PET-OMat-S (machine-learned potential) predicts that Sn5SSe3Te (space group R3m, rhombohedral) has an elastic stiffness constant C44 of 9.34 GPa, a VRH Poisson's ratio of 0.366, a polycrystalline longitudinal elastic wave velocity vl of 2.801 km s⁻¹, a transverse sound velocity vt of the polycrystalline aggregate of 1.286 km s⁻¹ and an elastic Debye temperature θD of 141.5 K.

MACE-MPA-0 (machine-learned potential) predicts that CsRb3Gd4O8 (space group R-3m, rhombohedral) has an elastic stiffness constant C44 of 27.05 GPa, a VRH Poisson's ratio of 0.265, a polycrystalline longitudinal elastic wave velocity vl of 4.482 km s⁻¹, a transverse sound velocity vt of the polycrystalline aggregate of 2.534 km s⁻¹ and an elastic Debye temperature θD of 317.2 K.

PET-OMat-S (machine-learned potential) gives Zr2CdC (space group P63/mmc, hexagonal) an elastic stiffness constant C44 of 32.73 GPa, a VRH Poisson's ratio of 0.270, a polycrystalline longitudinal elastic wave velocity vl of 4.947 km s⁻¹, a transverse sound velocity vt of the polycrystalline aggregate of 2.775 km s⁻¹ and an elastic Debye temperature θD of 347.6 K.

PET-OMat-S (machine-learned potential) predicts that MgCrRh2 (space group P4/mmm) has an elastic stiffness constant C44 of 95.99 GPa, a VRH Poisson's ratio of 0.317, a polycrystalline longitudinal elastic wave velocity vl of 5.075 km s⁻¹, a transverse sound velocity vt of the polycrystalline aggregate of 2.625 km s⁻¹ and an elastic Debye temperature θD of 359.9 K.

PET-OMat-S (machine-learned potential) predicts that Mg2Sc2Au (space group I4/mmm) has an elastic stiffness constant C44 of 46.23 GPa, a VRH Poisson's ratio of 0.297, a polycrystalline longitudinal elastic wave velocity vl of 4.109 km s⁻¹, a transverse sound velocity vt of the polycrystalline aggregate of 2.206 km s⁻¹ and an elastic Debye temperature θD of 261.9 K.

PET-OMat-S (machine-learned potential) gives Mn2Co4AlSi (space group R-3m) an elastic stiffness constant C44 of 92.61 GPa, a VRH Poisson's ratio of 0.269, a polycrystalline longitudinal elastic wave velocity vl of 6.776 km s⁻¹, a transverse sound velocity vt of the polycrystalline aggregate of 3.811 km s⁻¹ and an elastic Debye temperature θD of 561.5 K.

r²SCAN predicts that SrMg2La (space group Fm-3m, cubic) has an elastic stiffness constant C44 of 27.22 GPa, a VRH Poisson's ratio of 0.238, a polycrystalline longitudinal elastic wave velocity vl of 3.846 km s⁻¹, a transverse sound velocity vt of the polycrystalline aggregate of 2.256 km s⁻¹ and an elastic Debye temperature θD of 229.9 K.

PET-OMat-S (machine-learned potential) predicts that TaP (space group I41md, tetragonal) has an elastic stiffness constant C44 of 117.0 GPa, a VRH Poisson's ratio of 0.263, a polycrystalline longitudinal elastic wave velocity vl of 5.732 km s⁻¹, a transverse sound velocity vt of the polycrystalline aggregate of 3.249 km s⁻¹ and an elastic Debye temperature θD of 427.4 K.

MACE-MPA-0 (machine-learned potential) gives Au7Ag2 (space group P-31m, trigonal) an elastic stiffness constant C44 of 19.61 GPa, a VRH Poisson's ratio of 0.412, a polycrystalline longitudinal elastic wave velocity vl of 3.032 km s⁻¹, a transverse sound velocity vt of the polycrystalline aggregate of 1.173 km s⁻¹ and an elastic Debye temperature θD of 151.0 K.

PET-OMAD-S (machine-learned potential) predicts that K4BeAsP (space group R3m, rhombohedral) has an elastic stiffness constant C44 of 2.92 GPa, a VRH Poisson's ratio of 0.331, a polycrystalline longitudinal elastic wave velocity vl of 3.594 km s⁻¹, a transverse sound velocity vt of the polycrystalline aggregate of 1.808 km s⁻¹ and an elastic Debye temperature θD of 189.4 K.

MACE-MPA-0 (machine-learned potential) gives HgCoS2 (space group P63/mmc, hexagonal) (remark: doubtful: it relaxed to a cell whose proportions differ from the given one's by over 8%) an elastic stiffness constant C44 of 8.30 GPa, a VRH Poisson's ratio of 0.360, a polycrystalline longitudinal elastic wave velocity vl of 2.793 km s⁻¹, a transverse sound velocity vt of the polycrystalline aggregate of 1.305 km s⁻¹ and an elastic Debye temperature θD of 161.1 K.

SevenNet-l3i5 (machine-learned potential) predicts that GdHgGa (space group P63/mmc) has an elastic stiffness constant C44 of 27.30 GPa, a VRH Poisson's ratio of 0.323, a polycrystalline longitudinal elastic wave velocity vl of 3.143 km s⁻¹, a transverse sound velocity vt of the polycrystalline aggregate of 1.607 km s⁻¹ and an elastic Debye temperature θD of 188.1 K.

SevenNet-0 (machine-learned potential) predicts that Cs2ZnGeSe4 (space group P4/nbm, tetragonal) has an elastic stiffness constant C44 of 4.39 GPa, a VRH Poisson's ratio of 0.330, a polycrystalline longitudinal elastic wave velocity vl of 2.511 km s⁻¹, a transverse sound velocity vt of the polycrystalline aggregate of 1.266 km s⁻¹ and an elastic Debye temperature θD of 132.1 K.

PET-OMAD-S (machine-learned potential) gives InAl5As4Sb2 (space group P3m1, trigonal) an elastic stiffness constant C44 of 25.34 GPa, a VRH Poisson's ratio of 0.291, an empirically estimated Vickers hardness of 4.256 GPa, a polycrystalline longitudinal elastic wave velocity vl of 4.721 km s⁻¹, a transverse sound velocity vt of the polycrystalline aggregate of 2.565 km s⁻¹ and an elastic Debye temperature θD of 289.0 K.

SevenNet-l3i5 (machine-learned potential) predicts that ZrTaNi2Ge4 (space group P4mm) has an elastic stiffness constant C44 of 68.81 GPa, a VRH Poisson's ratio of 0.324, a polycrystalline longitudinal elastic wave velocity vl of 4.937 km s⁻¹, a transverse sound velocity vt of the polycrystalline aggregate of 2.521 km s⁻¹ and an elastic Debye temperature θD of 337.8 K.

MACE-MPA-0 (machine-learned potential) predicts that La2CoNiC (space group P4/mmm, tetragonal) has an elastic stiffness constant C44 of 4.31 GPa and a VRH Poisson's ratio of 0.381.

MACE-MPA-0 (machine-learned potential) predicts that CsCoBr3 (space group P63/mmc, hexagonal) has an elastic stiffness constant C44 of 3.06 GPa, a VRH Poisson's ratio of 0.286, a polycrystalline longitudinal elastic wave velocity vl of 2.081 km s⁻¹, a transverse sound velocity vt of the polycrystalline aggregate of 1.139 km s⁻¹ and an elastic Debye temperature θD of 116.5 K.

PET-OMAD-S (machine-learned potential) predicts that BeCu2PbSe4 (space group I-42m, tetragonal) has an elastic stiffness constant C44 of 32.18 GPa, a VRH Poisson's ratio of 0.338, a polycrystalline longitudinal elastic wave velocity vl of 3.771 km s⁻¹, a transverse sound velocity vt of the polycrystalline aggregate of 1.866 km s⁻¹ and an elastic Debye temperature θD of 223.7 K.

r2SCAN+D3(BJ) predicts that joséite-B (Bi4Te2S) (on the lattice of Sb4Te2S) has an elastic stiffness constant C44 of 33.83 GPa and a VRH Poisson's ratio of 0.294.

PET-MAD-S 1.6 (machine-learned potential) predicts that Y4Ag3In (space group P4/mmm, tetragonal) has an elastic stiffness constant C44 of 33.52 GPa, a VRH Poisson's ratio of 0.315, a polycrystalline longitudinal elastic wave velocity vl of 3.830 km s⁻¹, a transverse sound velocity vt of the polycrystalline aggregate of 1.992 km s⁻¹ and an elastic Debye temperature θD of 228.1 K.

MACE-MPA-0 (machine-learned potential) gives TiAg2Al (space group P4/mmm, tetragonal) an elastic stiffness constant C44 of 71.85 GPa, a VRH Poisson's ratio of 0.365, a polycrystalline longitudinal elastic wave velocity vl of 4.506 km s⁻¹, a transverse sound velocity vt of the polycrystalline aggregate of 2.077 km s⁻¹ and an elastic Debye temperature θD of 272.2 K.

SevenNet-0 (machine-learned potential) gives PtCu15 (space group P-6m2, hexagonal) an elastic stiffness constant C44 of 38.23 GPa, a VRH Poisson's ratio of 0.367, a polycrystalline longitudinal elastic wave velocity vl of 4.550 km s⁻¹, a transverse sound velocity vt of the polycrystalline aggregate of 2.088 km s⁻¹ and an elastic Debye temperature θD of 305.1 K.

SevenNet-l3i5 (machine-learned potential) predicts that MgCdZn4O6 (space group P3m1, trigonal) has an elastic stiffness constant C44 of 26.96 GPa, a VRH Poisson's ratio of 0.372, a polycrystalline longitudinal elastic wave velocity vl of 5.658 km s⁻¹, a transverse sound velocity vt of the polycrystalline aggregate of 2.556 km s⁻¹ and an elastic Debye temperature θD of 364.3 K.

optB88-vdW gives δ-TaN an elastic stiffness constant C44 of 54.71 GPa, a VRH Poisson's ratio of 0.345, a polycrystalline longitudinal elastic wave velocity vl of 5.637 km s⁻¹, a transverse sound velocity vt of the polycrystalline aggregate of 2.743 km s⁻¹ and an elastic Debye temperature θD of 417.0 K.